MnCo4Ni3 in P-4m2, -1% uniaxial strain along [001] | LDA | density of electronic states g(E) within roughly 0.2 eV on either side of the Fermi level: 1.127 states/eV per atom | electron spin polarization in an energy window around E$_F$: -15.22 % | largest atomic spin magnetic moment: 2.736 Bohr magnetons
PdIrGe in P63/mmc | PBEsol | density of electronic states g(E) within roughly 0.2 eV on either side of the Fermi level: 0.536 states/eV per atom
La$_2$Au$_3$Sb in Pmm2, +0.5% biaxial strain in the (001) plane | PBE | longest Sb bond length in the first coordination shell: 2.780 Å | ε$_⊥$ (normal to the (001) plane): -0.455 %
MgCd$_2$ZnS$_4$ in Pm | PBEsol | lowest q = 0 optical phonon frequency ν$_{opt}$ (minus sign if imaginary): 41.92 cm^-1 | average high-frequency dielectric constant: 5.567 | long-wavelength refractive index n$_∞$ averaged over polarisation directions: 2.360